Simulation summary

gas-phase dissociative ionization e⁻ + Ir(iPr-amd)(C2H4) → Ir(C2H4)⁺ + iPr-amd + 2 e⁻, iPr-amd: N,N'-diisopropylacetamidinato | PBE0-D3(BJ)//ωB97X-D3(BJ) (remark: not checked against measurements) | thermochemical threshold at 0 K: 11.21 eV
sapphire (Al₂O₃), vacancy-gallium pair (v_Al–Ga_Al), charge 0, spin 3/2, about C1 symmetry, nucleus: O with 2 Al at 1.87 to 1.93 Å and 1 Ga at 2.03 Å, with the most spin | HSE06 (remark: a state with opposed spins is lower; the ground state is unsure) | p-orbital spin population in the atom's PAW sphere: 0.642 electrons
[In(H₃SiO₄)₂(H₂O)₅]⁺ in aqueous solution, pentagonal bipyramidal, singlet, ligand bound by 2 O, protonated at O ×6; ligand, in any protonation state: silicate | ωB97M-V/SMD//B3LYP-D4 with 12 explicit outer waters | net intrinsic atomic orbital charge of the outer-sphere water molecules: 0.60 e
CH₂C(O)CHC(O)O* → CHC(O)CHC(O)O* + H* on Pt(111) | rev-vdW-DF2 | dTS(C-H), breaking bond: 1.55 angstrom | absolute value of the transition-state imaginary frequency, frozen slab: 735 1/cm | transition-state net Bader charge of the adsorbate: -0.62 e | zero-point energy correction to the forward activation energy: -0.16 eV
O_i near the a-SiO₂/a-InGaZnO₄ interface, InGaZnO₄ (amorphous), 5.7 Å in from interface 1, first coordination shell 1 In + 1 O + 1 Zn at defect charge +2 vs. 2 Ga + 1 In + 1 Zn at -2 | HSE06 (remark: one site in one model; the defect moves or rebonds away from this site) | net spin moment of the cell at charge -1: 1 μ_B | O–Ga bond length, the shortest bond of the O atom, in charge state -1: 1.796 angstrom | IAO charge of the O atom, charge state -1: -0.76 e | maximum Hirshfeld spin moment on a single atom (O), charge state -1: 0.55 μ_B
shorted capacitor of tetragonal (P4mm) PbZr0.5Ti0.5O3 (001) between Ru(0001) electrodes, 11 cation planes thick, ending in PbO, ordered alloy, hcp Ru strained to fit the film, single domain, planes counted from the interface that the polarization points away from | r²SCAN+rVV10 (remark: not checked against measurements; an interface reacted) | cation–anion polar displacement along the film normal in cation plane 1: 0.93 angstrom | cation–anion polar displacement along the film normal in cation plane 2: 0.42 angstrom | cation–anion polar displacement along the film normal in cation plane 3: 0.53 angstrom | cation–anion polar displacement along the film normal in cation plane 4: 0.40 angstrom | cation–anion polar displacement along the film normal in cation plane 5: 0.54 angstrom | cation–anion polar displacement along the film normal in cation plane 6: 0.39 angstrom
Si dangling bond (backed by two Si and one Ge) with added SH near the interface of SiO2 on Si0.5Ge0.5(001) strained to Si, located in Si₀.₅Ge₀.₅, interface 2 at a distance of 0.8 Å | HSE06 (remark: one site in one model; its depth differs with its charge) | net spin moment of the cell at charge 0: 0.00 μ_B
La atom inserted into amorphous Al₃O₃N, Fermi level at the middle of the band gap | r2SCAN (remark: not checked against measurements; a learned potential made the glass) | thermodynamically stable charge state: 3 e
gas-phase insertion ScCp2Cl + SiH2 → Sc(SiH2Cl)Cp2 | ωB97M-V//ωB97X-D3(BJ) (remark: this method missed its lab check on transition metals' reaction enthalpies; the bond is only partly broken in the product) | ΔH_rxn at 298 K: -163.0 kJ/mol | reaction Gibbs free energy (T = 100 °C, p = 1 bar): -99.4 kJ/mol | reaction Gibbs free energy (T = 200 °C, p = 1 bar): -82.3 kJ/mol | reaction Gibbs free energy (T = 300 °C, p = 1 bar): -65.4 kJ/mol | reaction Gibbs free energy (T = 400 °C, p = 1 bar): -48.6 kJ/mol
gaseous SiMe3(NHMe), name: trimethyl(methylamino)silane | G0W0@ωB97X-D3(BJ)//ωB97X-D3(BJ) | electron binding energy of occupied level 1, numbered downward from the highest with degenerate levels taken together: 8.8 eV | electron binding energy of occupied level 2, numbered downward from the highest with degenerate levels taken together: 10.9 eV | electron binding energy of occupied level 3, numbered downward from the highest with degenerate levels taken together: 12.1 eV | electron binding energy of occupied level 4, numbered downward from the highest with degenerate levels taken together: 13.6 eV | electron binding energy of occupied level 5, numbered downward from the highest with degenerate levels taken together: 13.8 eV | electron binding energy of occupied level 6, numbered downward from the highest with degenerate levels taken together: 14.3 eV
a-GaZnO (Ga:Zn = 1:5), Zn atom (bonded to 4 O; 2.92 Å from the defect) at an O vacancy holding one H (charge +1; as H on metal; the missing O was bonded to 5 Zn; nearest metals Zn at 2.1 Å, Zn at 2.1 Å, Zn at 2.4 Å, Zn at 2.4 Å and Zn at 2.8 Å) | r2SCAN (remark: not checked against measurements; a learned potential made the glass; without the cell's charged background, about 0.2 eV higher per unit of positive charge; with the core hole its sign may differ) | initial-state Zn 1s core-level shift (CLS) from the mean Zn binding energy in the defect-free film: -0.40 eV | Zn 1s binding energy shift in the initial-state approximation, relative to the same atom without the defect: 0.07 eV
a-InZnO (In:Zn = 1:3), O atom (bonded to 4 Zn; 3.02 Å from the defect) at an O vacancy with one H 4.1 Å away (charge -1; as H on metal; the missing O was bonded to 1 In and 3 Zn; the metals nearest to the vacant site are In at 1.4 Å, Zn at 1.8 Å, Zn at 2.1 Å, Zn at 2.7 Å and Zn at 3.3 Å) | r2SCAN (remark: such values missed their lab check; a learned potential made the glass; it may ionize in a larger cell; metals trap two of the electrons, and in HSE06 such forms are almost never as stable as charge +1) | ¹⁷O quadrupolar coupling constant C_Q: -2.37 MHz | quadrupole asymmetry parameter η: 0.25
amorphous In-Ga-Zn oxide (In:Ga:Zn = 10:1:1), Ga atom (bonded to 4 O; 3.91 Å from the defect) at an O vacancy (charge +2; the missing O was bonded to 4 In; nearest metals In at 2.2 Å, In at 2.4 Å, In at 2.7 Å, In at 2.8 Å and In at 3.5 Å) | HSE06 on r²SCAN geometries (remark: such values missed their lab check; a learned potential made the glass) | ⁷¹Ga NMR quadrupolar coupling parameter C_Q: -16.7 MHz
H loss from adsorbed CoH(PF₃)₄ to give Co(PF₃)₄* and H* on the Co/Si termination of CoSi(100) after preadsorption of 5.1 P atoms nm⁻², supercell area of 1.56 nm² | rev-vdW-DF2 (remark: this method missed its lab check on clean surfaces' barriers; it binds differently on the clean surface; the clean surface's cell may differ in width; the clean surface's value is doubtful) | ΔEa,app (covered − clean), with gas-phase reference states: 0.83 eV
CCCC(C)O* → CCCCC* + O* step on the (101) face of Al/Cu-terminated θ-CuAl₂ | RPBE//rev-vdW-DF2 (remark: not checked against measurements; the surface itself rearranges) | energy of reaction with all species adsorbed separately: -0.91 eV
the reaction SiH2I2* → SiH2I* + I* on Si-terminated IrSi(011) (axes b < a < c) precovered with 19.1 Ir per nm², 1.57 nm² cell | optB88-vdW//rev-vdW-DF2 (remark: not checked against measurements; it may split as it lands; the surface itself rearranges; an adsorbed state may be short-lived) | energy of reaction with all species adsorbed separately: -1.80 eV
bare NiSi (010) substrate (Pnma axes, b < a, c), surface Si atom (bonded to 4 Ni and Si, and to C of the adsorbate; 0.1 Å above the adsorbate-free surface's top heavy atom; one of 2 alike) beside intact adsorbed CpH, at a coverage of 0.89/nm² | r²SCAN ΔSCF on r²SCAN+rVV10 geometries (remark: its lab check passed, but had no case like this; the thin slab distorts; the surface is metastable, as it has a lower form) | Si 2p3/2 binding energy (referenced to the Fermi level, calibrated to one measured line): 99.26 eV | Si 2p3/2 binding energy shift relative to the substrate peak: -0.31 eV | initial-state contribution to the Si 2p3/2 core-level shift relative to the substrate peak: -0.40 eV | relaxation contribution to the Si 2p3/2 chemical shift with respect to the substrate peak: 0.09 eV
a-GaZnO (Ga:Zn = 2:1), Ga atom (bonded to 5 O at 1.86 to 2.03 Å), quenched, defect-free, sample ID 4 | r2SCAN (remark: such values missed their lab check; a learned potential made the glass) | ⁷¹Ga NMR quadrupolar coupling parameter C_Q: -8.1 MHz | quadrupole asymmetry parameter η: 0.79
a free-standing (010) film of 4 cation layers cut from polar orthorhombic (Pca21) ZrO2, polar axis c, with 2 H2O taken up on each face per 27 Å² cell | r²SCAN+rVV10 (remark: this method missed its lab check; the bare film is only metastable; it may have no barrier to the lower form; only metastable) | ΔE_ads per H₂O vs. the bare slab (exothermic if negative): -1.843 eV
reaction AlH3(N(CH3)3)* → AlH3* + N(CH3)3* on Al/Ir-terminated IrAl(110) precovered with 15.6 Ir per nm², supercell area of 1.02 nm² | harmonic transition-state theory on rev-vdW-DF2 (remark: this method missed its lab check on clean surfaces' barriers; no saddle, and the path may rise further; may be too fast, as any rise to the separated fragments isn't counted) | base-10 logarithm of the reactive sticking coefficient at 300 °C: 0.0
W in Im-3m, randomly distributed substitutional Ta on W sites, defect-to-lattice-site ratio 6.0:100, frozen ions, orientationally averaged | LDA + Kubo-Greenwood on PBEsol geometries (remark: the extrapolation to zero broadening is over 20% unsure; spin-orbit coupling, which is left out, would probably raise it) | residual resistivity ρ0: 1.8 micro-ohm cm | specific residual resistivity of the defects ρ0/c: 0.30 μΩ cm per % of sites
hydroxylated wurtzite ZnO(0001) (5.6 bridging OH/nm²), Mo atom (bonded to 6 F, and to O of the surface) of intact adsorbed MoF6, at a coverage of 0.92/nm² | PBEsol ΔSCF on r²SCAN+rVV10 geometries (remark: its lab check passed, but had no case like this; the slab has an unscreened polarization field; partly dissociated, with a bond stretched by over 18%; the slab's own field lowers the top's lines by roughly 0.2 eV against the substrate's; its calibration, in a metal, may not carry over; a bond of the surface opens; less sure, as electrons probably drifted into a level that the hole pulls down; functionals disagree widely; less sure for a transition metal in a compound) | Mo 3d5/2 binding energy (referenced to the vacuum level of the adsorbate-free surface, calibrated to one measured line): 236.33 eV
Te(HO₂)(OH)₃ + H₂O₂ = Te(HO₂)₂(OH)₂(H₂O) (aqueous), ligand, in any protonation state: peroxide | ωB97M-V/C-PCM//B3LYP-D4 with no outer waters (remark: not checked against measurements, and ωB97M-V/SMD's mean absolute error on binding constants is 9.3 log units) | common logarithm of the reaction equilibrium constant at 25 °C: -0.4
aqueous cleavage of the Si-O bond of SiF3-OAl(OH)3⁻ (a cluster model of a silicate of Al) by acid hydrolysis with H3O⁺, 3 additional explicit H₂O, etchant at 1 mol L⁻¹, associative reaction path | ωB97M-V/C-PCM//B3LYP-D4 (remark: this method missed its lab check; the metal has fewer neighbors than in many solids, so may react far more easily than its film; the metal may hold too few waters; forms with a further bridge, which can be much lower, were left out) | largest free energy barrier at 25 °C measured from the reactants or any preceding minimum: 50.7 kJ/mol | base-10 logarithm of the per-bond Eyring rate in s⁻¹ at 25 °C and an etchant concentration of 1 mol L⁻¹: 3.9
a-InZnO (In:Zn = 1:1), O atom (bonded to 4 In; 3.31 Å from the defect) at interstitial H (charge +1; as a hydroxyl; nearest metals In at 2.6 Å, In at 2.6 Å, In at 2.8 Å, Zn at 2.9 Å and Zn at 3.1 Å) | HSE06 on r²SCAN geometries (remark: such values missed their lab check; a learned potential made the glass) | ¹⁷O quadrupolar coupling constant C_Q: 2.63 MHz
gas-phase oxidative addition NbCp(CO)3 + SiH2Cl2 → Nb(SiH2Cl)CpCl(CO)3 | PW6B95-D3(BJ)//ωB97X-D3(BJ) (remark: the same calculation in ωB97M-V missed its lab check on activation energies; part of the path wasn't followed, so the barrier may be higher) | enthalpy of activation at 298 K (singlet pathway, from separated reactants): -32.3 kJ/mol
a-GaZnO (Ga:Zn = 1:1), Ga atom (neighbours O at 1.82, 1.93 and 1.94 Å; H at 1.54 Å; nearest metal Zn at 3.09 Å; 1.54 Å from the defect) at an O vacancy holding one H (charge +1; as H on metal; the missing O was bonded to 2 Ga and 1 Zn; nearest metals Ga at 1.8 Å, Ga at 2.7 Å, Zn at 3.0 Å, Zn at 3.5 Å and Ga at 3.6 Å) | HSE06 ΔSCF on r²SCAN geometries (remark: not checked against measurements; a learned potential made the glass; without the cell's charged background, about 0.2 eV higher per unit of positive charge) | gallium 2p core-level binding energy minus its mean value in the film without defects: 0.44 eV
Ni-Al compound Ni₃Al in Pm-3m, atomic site-swapping disorder, long-range order parameter S = 0.00 (S = 1 fully ordered, S = 0 fully random), ferromagnetic starting moments | LDA on PBEsol geometries (remark: any ferromagnetism of this host is weak, and may not be real) | electronic density of states at the Fermi energy, N(EF): 0.95 states/(eV atom) | excess energy per atom over the defect-free crystal: 0.128 eV atom⁻¹
surface step Rh(CH₂CHCH₂)(CO)₂(ads) → Rh(CH₂CHCH₂)(CO)(ads) + CO(ads) on Al/Rh-terminated RhAl(110) with a preadsorbed CH₃CH(CH₂)CH₃ coverage of 2.0 nm⁻², supercell area of 1.01 nm² | RPBE//rev-vdW-DF2 (remark: the layer rearranges into a higher form than its reference, and a lower one may exist; the top lies below the separated reactants or products) | activation barrier relative to the adsorbed reactant: -0.13 eV | transition-state energy relative to the gas-phase reactant: -0.98 eV | ΔEa,app (covered − clean), with gas-phase reference states: 0.29 eV
Si₃₀C₁₀O₅₅H₃₀ model of organosilicate glass (SiCOH) with a methyl-to-silicon ratio of 1:3, reaction Si-CH3 + H2S → Si-SH + CH4 of one molecule with one Si-CH3 bond, one bond selected for low E_product, r = 1.84 Å, θ(Si–C–X) = 110°/111°/112°, nearest neighbors of attacked Si: 3 O and 1 C, of leaving C: 3 H and 1 Si | rev-vdW-DF2 on r²SCAN+rVV10 geometries (remark: barely checked against measurements; the glass is a bond-switching model; probably about 0.2 eV too low, to judge by coupled cluster on molecules) | transition-state energy relative to the gas-phase molecule and pristine glass: 2.17 eV | reaction barrier measured from the molecule's most stable state beside the bond: 2.64 eV
alpha-quartz SiO2 in P3221, S on O's site next to Zr on Si's site, charge +1, spin 1/2, about C1 symmetry, nucleus: O with 1 Si at 1.61 Å and 1 Zr at 1.94 Å, 2.82 Å from the atom with the most spin | HSE06 | ¹⁷O principal hyperfine coupling constant (smallest in magnitude): -9.32 MHz | intermediate-magnitude principal value of the ¹⁷O hyperfine tensor: -9.55 MHz | principal component of A(¹⁷O) with the largest absolute value: -25.3 MHz | core-polarisation term of the isotropic ¹⁷O HFCC: 4.08 MHz
defect complex of an oxygen vacancy and an added sulfur atom near the a-HfO₂/a-In₂O₃ heterointerface, 0.0 Å deep in a-HfO₂, measured from interface 1 | TASK (remark: one site in one model; one charge is only metastable; the glass itself may hold the carrier; the defect moves or rebonds away from this site; includes a wider rearrangement of the stack; an unsure charge correction; its depth differs with its charge; the same calculation in HSE06 missed its lab check) | Et − Ev (+5/+4), a-In₂O₃: -0.28 eV | Et − Ev (+4/+3), a-In₂O₃: 2.23 eV